First-principles data

Compound  Space group  Method  Remark  Result  observed
CuCdSe2O6  P21/c, #14  LDA  in its own antiferromagnetic order  magnetic moment 0.00 μB per atom  -
manganese phosphorus trisulfide (MnPS3)  C2/m, #12  PBE0  -  calculated least direct gap 3.94 eV  band gap = 3.0 eV (monoclinic)